DFT results

With r²SCAN, we obtain for Ca2Pd5Zn2Bi (space group P4/mbm) a calculated E$_g$ (with SOC) of 0.00 eV. Calculations on ZnPd$_3$Ba$_2$Sb$_4$ (space group P$\bar{4}$m2) with r2SCAN+rVV10 yield a perceptual lightness L* of 66, a CIELAB a* of 3, a CIELAB b* of -6 and a C* (CIELAB color) of 7. Calculations on C8H17N5O2 (space group P-1) with r2SCAN+rVV10 yield an electron effective mass along a direction 5° from [01$\bar{1}$] of 3.8 m0, an electron effective mass along a direction 26° from [111] of 17 m0 and an electron effective mass along a direction 22° from [1$\bar{1}$$\bar{1}$] of 23 m0. Calculations on C6H8N2 (space group P21/c) with r2SCAN+rVV10 yield a G of 6.3 GPa, a Young's modulus (Y) of 16.2 GPa, a Poisson's ratio (μ) of 0.28, a ρ$_{calc}$ of 1.33 g/cm3, an inverse volume compressibility of 11.8 GPa and an A^U of 1.7. With r²SCAN, we obtain for Ca4SbAsO (space group I4mm) an elastic stiffness constant C$_{11}$ of 117 GPa, an elastic stiffness constant C$_{12}$ of 28.0 GPa, an elastic stiffness constant C$_{13}$ of 27.5 GPa, an elastic stiffness constant C$_{33}$ of 88.6 GPa, an elastic stiffness constant C$_{44}$ of 36.3 GPa and an elastic stiffness constant C$_{66}$ of 43.9 GPa. With r²SCAN, we obtain for Al$_4$Ga$_3$AuCa$_2$ (space group P$\bar{4}$m2) a formation energy per atom of -0.5 eV per atom. Calculations on Ti$_5$BSb$_3$ (space group P6$_3$/mcm) with r²SCAN yield a number of electrons in occupied 5p states per Sb atom of 3.7 and a band center ε_5p − E$_F$ of occupied Sb states of -4.20 eV. With r2SCAN+rVV10, we obtain for CsH$_2$ICl$_8$ (space group P$\bar{1}$) a mean Cs Bader volume of 36.8 Å3, a mean H Bader volume of 3.9 Å3, a mean I Bader volume of 16.9 Å3 and a mean Cl Bader volume of 31.2 Å3. Calculations on TiPaNaO$_5$ (space group C2/c) with r²SCAN yield a sodium electric field gradient (V$_{zz}$) of -1.85 ×10²¹ V/m², an asymmetry parameter of the electric field gradient at Na of 0.48, a size of the Na NMR quadrupolar coupling C$_Q$ of 4.65 MHz, a highest nuclear quadrupole resonance frequency of sodium of 2.41 MHz, a protactinium electric field gradient (V$_{zz}$) of -14.9 ×10²¹ V/m² and an asymmetry parameter of the electric field gradient at Pa of 0.92. Calculations on Ga$_3$AuHf$_2$ (space group Cm) with r²SCAN yield a real part of the dielectric function at 633 nm of 6.4 and an imaginary part of the dielectric constant at a wavelength of 633 nm of 20. With r²SCAN, we obtain for CrPS (space group P2$_1$3) a m$_e$* (DOS) of 4.0 m0, an effective conduction band density of states (300 K) of 2e+20 cm⁻³, a ΔE to next CB (same spin) of 0.00 eV, a spin splitting between the conduction band edges of 0.07 eV, a hole mass of 0.53 m0 and a m$_h$* (DOS) of 1.9 m0. Calculations on Cd3BeTe4 (space group P-43m) with r2SCAN shifted to the HSE06 gap + SOC yield a long-wavelength limit of the optical refractive index n$_∞$ of 2.69, an ε$_∞$ of 7.21, a n at 589 nm of 3.02, a direct absorption onset at α = 1 μm⁻¹ of 1.90 eV, a calculated optical absorption onset relative to E$_g$ of 0.06 eV and a direct absorption onset at α = 10 μm⁻¹ of 2.94 eV. With r²SCAN, we obtain for K3B6O10Cl (space group R3m) a m* of holes parallel to the (001) plane of 43 m0 and an effective hole mass along the crystallographic c axis of 31 m0. Calculations on Zn$_5$PdCa$_6$ (space group Cmmm) with r²SCAN yield an imaginary part of the interband dielectric function at 3 eV of 7.0 and an imaginary part of the interband dielectric function at 5 eV of 4.3. Calculations on CsScIn2Br6 (space group P21/c) with r2SCAN+rVV10 yield a formation energy per atom of -1.5 eV per atom. With r²SCAN, we obtain for ReMoTi (space group Cmcm) an imaginary part of the interband dielectric function at 3 eV of 27 and an imaginary part of the interband dielectric function at 5 eV of 18.